Simulation summary

We ran DFT-r2SCAN on Zr<sub>2</sub>CoNi<sub>3</sub>Ge<sub>3</sub> in Amm2 and found that its longest distance from Ni to its first shell of neighbours is 2.920 Å.
When Ni<sub>2</sub>Cu<sub>3</sub> in Immm (+1% biaxial strain in the (100) plane) is calculated with DFT-PBEsol, the longest distance from Ni to its first shell of neighbours is 2.537 Å and the strain normal to the (100) plane is -0.728 %.
We ran DFT-PBEsol on Co<sub>6</sub>PtNi in C2/m (+1.2% uniaxial strain along [100]) and found that its longest distance from Ni to its first shell of neighbours is 2.524 Å and its mean transverse strain is -0.394 %.